1. InGaZnO4 quenched into the amorphous state at 3 K ps⁻¹, O atom (bonded to 2 In, 1 Ga and 1 Zn; 2.95 Å from the defect) at interstitial H (charge +1; as a hydroxyl; nearest metals Ga at 2.5 Å, Zn at 2.7 Å, Zn at 2.7 Å, In at 2.8 Å and Zn at 2.8 Å): r2SCAN (remark: not checked against measurements; a learned potential made the glass; without the cell's charged background, about 0.2 eV higher per unit of positive charge; with the core hole its sign may differ) initial-state O 1s binding energy relative to the average for oxygen in the defect-free film 0.20 eV, initial-state O 1s core-level binding energy shift relative to the same atom in the defect-free structure 0.00 eV
2. the gas-phase dissociation [(MgF2)2]⁻ (rearranged) → MgF2⁻ + MgF2: ωB97M-V//ωB97X-D3(BJ) (remark: not checked against measurements) dissociation energy D_0 3.16 eV
3. amorphous HfO2 film surface with an areal OH density of 6.7/nm², HCOOH adsorbed, A = 1.19 nm² per cell: optB88-vdW//r2SCAN+rVV10 (remark: not checked against measurements; one patch of a glass that a learned potential made) E_ads of the molecule (negative = bound) -1.17 eV
4. the gas-phase dissociative ionization e⁻ + Rh(acac) → Rh + acac⁺ (rearranged) + 2 e⁻, acac: acetylacetonato: B2GP-PLYP-D3(BJ)//ωB97X-D3(BJ) (remark: not checked against measurements; a ground state's spin is unsure; an atom's spin-orbit lowering may be too small) minimum energy thermochemically required for the reaction at 0 K 11.64 eV
5. second transition state in the aqueous cleavage of the Si-N bond of Si(NH2)3-NHSi(OH)3 (a cluster model of silicon nitride) by F⁻, 3 further explicit waters, etchant at 1 mol/L, associative path; at this point: H transfer: B3LYP-D4/C-PCM Si–N distance to the leaving group 1.773 Å, absolute value of the imaginary frequency 393 cm⁻¹
6. α-cristobalite SiO2(101) with 4.9 Q³ silanols/nm², Cl atom (in Cl3H2HfO2Y; bonded to Hf; accepting an H bond from O; one of 3 alike) of the adsorbed product of the step Y-O-H* + HfCl4 → Y-O-HfCl3* + HCl (earlier: YCp3 binds at O-H and loses Cp as CpH, then H2O replaces the grafted group's Cp with OH, releasing CpH (twice)), θ = 0.61 nm⁻²: r2SCAN on r2SCAN+rVV10 geometries (remark: one OH had gained or lost an atom beforehand, which the equation doesn't show; the product may have lower forms) Bader effective charge of chlorine in the ground state -0.64 e, Bader charge of Cl with the core hole (hole charge included) 0.10 e, adsorbate's uptake of Bader electrons in response to core ionisation (overstates the charge transfer) 0.08, peak-to-peak variation of the initial-state chlorine 2p3/2 shift among like atoms 0.44 eV
7. gas-phase MoCl(CO)3 fragmenting into Mo(CO)3 and atomic chlorine: PBE0-D3(BJ)//ωB97X-D3(BJ) (remark: not checked against measurements) D_0 3.61 eV
8. Hf0.5Zr0.5O2 in the tetragonal P42/nmc phase with 6.25% titanium substitution on the cation sublattice, lattice-matched to the polar phase's (111) plane under -3% biaxial strain, own minimum-energy orientation, cation disorder from a single Hf15Zr15Ti2O64 SQS: r2SCAN+rVV10 (remark: the tetragonal cell is distorted, and is tetragonal only on average) average transverse effective charge Z*T of Ti 5.11 e, average transverse effective charge Z*T of Hf 5.13 e, average transverse effective charge Z*T of Zr 5.23 e, average transverse effective charge Z*T of O -2.59 e